{"compound": "a-SiO2 (4.1 OH/nm²)", "system": "reaction O-H* + Ru(tmm)(CO)3 → O-Ru(CO)3(tmm·H)* (Ru(tmm)(CO)3 = tricarbonyl(trimethylenemethane)ruthenium) at a full inhibitor layer of methanesulfonic acid (bound by MeSO3H + OH* → CH3SO3* + H2O; 3.4 per nm²), less one molecule per cell,, 1.45 nm² cell, gas at 10 Pa", "method": "transition-state theory on optB88-vdW//r2SCAN+rVV10", "remark": "not checked against measurements; from a constrained structure, not a true saddle; one patch of a glass that a learned potential made; the slab has a lower form; with estimated vibrations", "Arrhenius parameter E_a for the rate constant from the adsorbed state at 250 °C [eV]": 1.31, "log10 of the forward rate constant from the adsorbed state (s⁻¹) at 250 °C": -0.7, "log10 k_r (reverse reaction, k_r in s⁻¹) at 250 °C": 7.1, "log10 of forward reaction events per site per second at 250 °C, disregarding the reverse reaction": -5.0}